Calculated properties

Q: What does r2SCAN give for Na3Sr3La3O2F16 in P1, no. 1 (close pair)?
A: The defect–defect interaction energy (negative if attractive) is -1.611 eV.

Q: What does HSE12 give for Sr7CaSb2As2 in C2, no. 5 (middle pair) (remark: doubtful: it includes the strain energy of another functional's geometry)?
A: The defect–defect interaction energy (negative if attractive) is -0.010 eV.

Task: estimate the HSEsol result for CaLa13Zr2 in P4/mmm, no. 123 (far pair) (remark: doubtful: it includes the strain energy of another functional's geometry).
Answer: defect–defect interaction energy (negative if attractive) -0.168 eV

Q: What does HSE06 give for Ta4Cr7Mo in C2221 (middle pair) (remark: doubtful: it includes the strain energy of another functional's geometry)?
A: The defect–defect interaction energy (negative if attractive) is -0.048 eV.

Task: estimate the SevenNet-l3i5 (machine-learned potential) result for Pt4NaNi11 in P4/mmm (middle pair).
Answer: defect–defect interaction energy (negative if attractive) -0.050 eV

Task: estimate the PBEsol result for Ag4Hg2Ge2PS7 in Imm2, no. 44 (close pair).
Answer: defect–defect interaction energy (negative if attractive) 0.122 eV

Task: estimate the PBEsol result for Al5SiAs2Sb4 in Cm (far pair) (remark: doubtful: the reference from which the result counts may be unsound).
Answer: defect–defect interaction energy (negative if attractive) -0.058 eV

Task: estimate the r2SCAN result for LuCd8S9 in R3m (far pair) (remark: doubtful).
Answer: defect–defect interaction energy (negative if attractive) 0.315 eV

Task: estimate the OFR2 result for Li10Ga2SeS7 in Pm, no. 6 (far pair) (remark: doubtful: it includes the strain energy of another functional's geometry).
Answer: defect–defect interaction energy (negative if attractive) -0.009 eV

Task: estimate the SG4 result for Zr7SnNb2C4N6 in P1, no. 1 (close pair) (remark: doubtful: it includes the strain energy of another functional's geometry).
Answer: defect–defect interaction energy (negative if attractive) -0.095 eV

Q: What does PBEsol give for K5SrNa2Ag4As4 in P1, no. 1 (close pair) (remark: doubtful: the reference from which the result counts may be unsound)?
A: The defect–defect interaction energy (negative if attractive) is -0.080 eV.

Q: What does PET-OMat-S (machine-learned potential) give for CdGa6N2P5 in C2, no. 5 (middle pair)?
A: The defect–defect interaction energy (negative if attractive) is -0.033 eV.

Task: estimate the MACE-MPA-0 (machine-learned potential) result for CsK11Ga12H12 in C2/m, no. 12 (middle pair).
Answer: defect–defect interaction energy (negative if attractive) -0.048 eV

Q: What does r2SCAN+SOC give for Ba7ZrCa4Au4 in Fmm2, no. 42 (close pair) (remark: doubtful: it includes the strain energy of another functional's geometry)?
A: The defect–defect interaction energy (negative if attractive) is -0.198 eV.

Task: estimate the HSE06 result for GdTi7C8 in Fmmm (close pair) (remark: doubtful: it includes the strain energy of another functional's geometry).
Answer: defect–defect interaction energy (negative if attractive) -0.570 eV

Task: estimate the HSE06 result for Hf2Zr5TaON7 in P1, no. 1 (middle pair) (remark: doubtful: it includes the strain energy of another functional's geometry).
Answer: defect–defect interaction energy (negative if attractive) 0.201 eV

Q: What does HSE06 give for Cu7IrAl8O16 in C2/m (close pair) (remark: doubtful: it includes the strain energy of another functional's geometry)?
A: The defect–defect interaction energy (negative if attractive) is -1.772 eV.

Task: estimate the HSEsol+SOC result for Ru2Al11Pb in Imm2, no. 44 (close pair) (remark: doubtful: it includes the strain energy of another functional's geometry).
Answer: defect–defect interaction energy (negative if attractive) 0.310 eV

Task: estimate the r2SCAN+SOC result for Y2Nb16C9 in R3m, no. 160 (far pair) (remark: doubtful: it includes the strain energy of another functional's geometry).
Answer: defect–defect interaction energy (negative if attractive) -0.157 eV

Task: estimate the HISS result for Sn2Pb19S15Se6 in P1, no. 1 (close pair) (remark: doubtful: it includes the strain energy of another functional's geometry).
Answer: defect–defect interaction energy (negative if attractive) -0.042 eV

Q: What does PBEsol give for Zr6N7Br in P1, no. 1 (close pair) (remark: doubtful: the cells may differ in a second way, such as a distortion that only some of them made, so their differences needn't come from the stated change)?
A: The defect–defect interaction energy (negative if attractive) is -6.644 eV.

Q: What does PBEsol give for Cr15Sb in Cm, no. 8 (middle pair) (remark: doubtful: the cell, or its vacuum, may be too small for this result)?
A: The defect–defect interaction energy (negative if attractive) is -0.244 eV.

Task: estimate the HSE06+D3(BJ) result for VIn7Se8 in Pm, no. 6 (middle pair) (remark: doubtful: it includes the strain energy of another functional's geometry).
Answer: defect–defect interaction energy (negative if attractive) 0.077 eV

Task: estimate the HSE06 result for Ti2Ir13Rh in Cm, no. 8 (close pair) (remark: doubtful: it includes the strain energy of another functional's geometry).
Answer: defect–defect interaction energy (negative if attractive) 0.016 eV